DFT results

Within r2SCAN, a Ga-on-As antisite (GaAs) in ZB GaAs (spin magnetic moments of 0 and 1 μB in charge states 0 and -1, respectively) (remark: the spin is unsure) is found to have a generalized coordinate change ΔQ, charge states 0/-1 of 1.82 amu^½ Å and a largest atomic displacement between the 0 and -1 charge states of 0.10 angstrom.
The vacancy–S complex (VAl–SN) in wurtzite AlN (P6_3mc, hexagonal) (spin magnetic moments of 1 and 0 μB in charge states -1 and -2, respectively) was studied in DD-r2SCAN, where its generalized coordinate change ΔQ, charge states -1/-2 equals 1.24 amu^½ Å and its largest atomic displacement between the -1 and -2 charge states equals 0.12 angstrom.
C on Si's site next to a vacancy of N in β-Si3N4 (P63/m) (on the N site with 3 Si neighbours at a mean 1.73 Å, net spin 0 μB at charge +1 and 1 μB at charge 0) was studied in HSE06, where its generalized coordinate change ΔQ, charge states +1/0 equals 1.09 amu^½ Å and its largest atomic displacement between the +1 and 0 charge states equals 0.22 angstrom.
Substitutional Os on the Ti site (OsTi) in rutile TiO2 (spin magnetic moments of 2 and 1 μB in charge states 0 and -1, respectively) was studied in DD-r2SCAN (remark: depends on the cell's size), where its generalized coordinate change ΔQ, charge states 0/-1 equals 2.34 amu^½ Å and its largest atomic displacement between the 0 and -1 charge states equals 0.11 angstrom.
Within HSE06, substitutional W on the Hf site (WHf) in HfO2 (Pca2_1, orthorhombic) (spin magnetic moments of 1 and 2 μB in charge states +1 and 0, respectively) is found to have a generalized coordinate change ΔQ, charge states +1/0 of 1.67 amu^½ Å and a largest atomic displacement between the +1 and 0 charge states of 0.10 angstrom.
Interstitial C next to interstitial O in 4H-SiC (P63mc) (net spin 1 μB at charge -1 and 0 μB at charge -2) was studied in r2SCAN, where its generalized coordinate change ΔQ, charge states -1/-2 equals 2.89 amu^½ Å and its largest atomic displacement between the -1 and -2 charge states equals 0.45 angstrom.
Within HSE06, substitutional vanadium on the Y site in C-type Y2O3 (at the Y site with 6 O neighbors (average distance 2.28 Å), spin moment 0 μB in the +2 charge state and 1 μB in the +1 charge state) is found to have a generalized coordinate change ΔQ, charge states +2/+1 of 3.21 amu^½ Å and a largest atomic displacement between the +2 and +1 charge states of 0.22 angstrom.
Substitutional Na (NaC) in C (Fd-3m, cubic) (spin magnetic moments of 3 and 2 μB in charge states 0 and -1, respectively) was studied in DD-r2SCAN (remark: the spin is unsure), where its generalized coordinate change ΔQ, charge states 0/-1 equals 1.16 amu^½ Å and its largest atomic displacement between the 0 and -1 charge states equals 0.21 angstrom.
Sn on Si's site next to interstitial C in diamond cubic Si (Fd-3m) (net spin 0 μB at charge 0 and 1 μB at charge -1) was studied in r2SCAN, where its generalized coordinate change ΔQ, charge states 0/-1 equals 1.24 amu^½ Å and its largest atomic displacement between the 0 and -1 charge states equals 0.09 angstrom.
Substitutional P on the S site (PS) in zinc-blende ZnS (spin magnetic moments of 1 and 0 μB in charge states 0 and -1, respectively) was studied in DD-r2SCAN, where its generalized coordinate change ΔQ, charge states 0/-1 equals 2.58 amu^½ Å and its largest atomic displacement between the 0 and -1 charge states equals 0.19 angstrom.
interstitial-type O defect near the boundary of non-crystalline ZrO2 on non-crystalline Al2O3 (4.9 Å deep in the a-Al2O3 layer measured from interface 1, with bonds to 2 Al and 1 O when charged +2, and to 4 Al when charged -2) was studied in HSE06 (remark: one site in one model; a metastable level; includes a wider rearrangement of the stack; not converged with the cell's size; this method missed its lab check; includes rebonding), where its offset ΔQ of the potential energy minima in the configuration coordinate diagram, 0/-1 equals 22.0 amu^½ Å.
Within DD-r2SCAN, the S–Li complex (SN–LiGa) in wurtzite GaN (P6_3mc, hexagonal) (spin magnetic moments of 2 and 1 μB in charge states +1 and 0, respectively) is found to have a generalized coordinate change ΔQ, charge states +1/0 of 1.88 amu^½ Å and a largest atomic displacement between the +1 and 0 charge states of 0.19 angstrom.
Within DD-r2SCAN, the vacancy–La complex (VO–LaZr) in HfZrO4 (Pc, monoclinic) (at an O site coordinated by 1 Hf and 2 Zr (mean distance 2.11 Å), magnetic moment 0 μB in charge state +1 and 1 μB in charge state 0) is found to have a generalized coordinate change ΔQ, charge states +1/0 of 2.94 amu^½ Å and a largest atomic displacement between the +1 and 0 charge states of 0.29 angstrom.
Within HSE06, Ni on Mg's site in MgO (Fm-3m) (net spin 2 μB at charge 0 and 1 μB at charge -1) is found to have a generalized coordinate change ΔQ, charge states 0/-1 of 1.40 amu^½ Å and a largest atomic displacement between the 0 and -1 charge states of 0.16 angstrom.
Within DD-r2SCAN, interstitial B in BN (F-43m) (net spin 0 μB at charge +3 and 1 μB at charge +2) (remark: one charge is never the lowest (negative U)) is found to have a generalized coordinate change ΔQ, charge states +3/+2 of 2.39 amu^½ Å and a largest atomic displacement between the +3 and +2 charge states of 0.66 angstrom.
Mg on Si's site next to interstitial Li in α-quartz SiO2 (P3221) (net spin 1 μB at charge 0 and 0 μB at charge -1) was studied in DD-r2SCAN, where its generalized coordinate change ΔQ, charge states 0/-1 equals 2.14 amu^½ Å and its largest atomic displacement between the 0 and -1 charge states equals 0.19 angstrom.